First-principles data

1. reaction intermediate for cleavage of the Sn–O bond in Sn(OH)-OSnOH (SnO cluster model) by HCl in aqueous solution, 3 further explicit waters, etchant at 1 mol/L, its parts already together, a path on which the metal first binds the new group; at this point: with the bond whole and a new group other than water on the metal: B3LYP-D4/C-PCM distance between the central Sn and the leaving O 2.198 Å, Sn–Cl distance to the incoming group 2.584 Å, angle of the new bond relative to the bond to the leaving group 90 degrees